DFT results

With rev-vdW-DF2, we obtain for ordered Zr0.5Ti0.5N (space group P4mm, no. 99) a density of states within about 0.4 eV of the Fermi level of 0.409 states/eV per atom. Calculations on a (110) slab of Pd3AuZn4 (space group P4/mmm, no. 123) (10.2 Å film) with HSE06 yield a work function of 4.50 eV. With HSE06, we obtain for a neutral Pt vacancy defect (Vac_Pt) (next to 1 Hf and 11 Pt) in HfPt8 (space group I4/mmm, no. 139) (27-atom cell, Pt-rich) (remark: doubtful: it includes the strain energy of another functional's geometry) a defect formation energy of 1.59 eV. Calculations on ordered Sn0.5Ge0.5S0.25Se1.75 (space group P1, no. 1) with r2SCAN+D3(BJ) yield a lattice constant a of 3.689 Å, a lattice constant b of 6.406 Å and a lattice constant c of 12.85 Å. Calculations on Ti4Fe2As3 (space group Amm2) with r2SCAN yield a lattice constant a of 3.469 Å, a lattice constant b of 11.50 Å, a lattice constant c of 6.601 Å, a density of 6.659 g/cm³, a mean distance to the nearest neighbour of 2.494 Å and a mean distance from Ti to its 11 nearest neighbours of 2.781 Å. Calculations on InGaWO6 (space group P-421m, no. 113) with mBEEF yield a hole mass (harmonic mean over directions) of 1.963 m_e. With r2SCAN, we obtain for a Ni-for-Au substitution (Ni_Au) (site 3 of 3) in Ca2Au4Zn3Ga (space group C222, no. 21) (1 in 12) a substitution energy of 0.62 eV. With r2SCAN, we obtain for the neutral Pd self-interstitial (Pd_i) in LaPdMnGe2 (space group I-4m2, no. 119) (25-atom cell) a density of states within about 0.4 eV of the Fermi level of 0.367 states/eV per atom, a spin polarisation near the Fermi level of 4.79 %, a net spin moment of the cell of 20.5 μB and a largest spin moment on one atom of 3.969 μB.